With SevenNet-0 (machine-learned potential), we obtain for the Mn-Pt-Al compound MnPt2Al4 (space group R-3m, rhombohedral) a bulk modulus K of 138 GPa. With SevenNet-0 (machine-learned potential), we obtain for VAl2Fe (space group Cccm) (remark: doubtful: it relaxed to a cell whose proportions differ from the given one's by over 8%) a bulk modulus K of 151 GPa. With HSE06, we obtain for NbAg2 (space group P6/mmm) a bulk modulus K of 142 GPa. Calculations on SrCu3Si4O12 (space group Im-3, cubic) with MACE-MPA-0 (machine-learned potential) yield a bulk modulus K of 247 GPa. With PET-OMAD-S (machine-learned potential), we obtain for KAlSeS (space group P1, triclinic) a bulk modulus K of 17 GPa. Calculations on the niobium ruthenium germanide NbRuGe (space group P-6m2, hexagonal) with PBEsol yield a bulk modulus K of 228 GPa. Calculations on the lithium cerium osmium oxide LiCe2OsO6 (space group P2_1/c, monoclinic) with SevenNet-0 (machine-learned potential) yield a bulk modulus K of 100 GPa. With PET-MAD-S 1.6 (machine-learned potential), we obtain for the cesium mercury scandium fluoride CsHgScF6 (space group P312, trigonal) a bulk modulus K of 27 GPa.